Simulation summary

formula; space group; case; functional; remark; result
cubic Sr2FeRuO6; Fm-3m, cubic; -; r2SCAN; -; K0 171 GPa
(110) orthorhombic Zr2Co2Sn surface; Cmmm, orthorhombic; 14.9 Å thick film; PET-OMat-S (machine-learned potential); -; E_surf 1.53 J m-2
(001) orthorhombic Ti2NbIn surface; Cmcm, orthorhombic; 9.4 Å thick film; HSE06; doubtful: it includes the strain energy of another functional's geometry; E_surf 1.98 J m-2
Bi2ScAlO6; R3; -; r2SCAN; doubtful: it includes the strain energy of another functional's geometry; formation energy per atom -2.45 eV atom⁻¹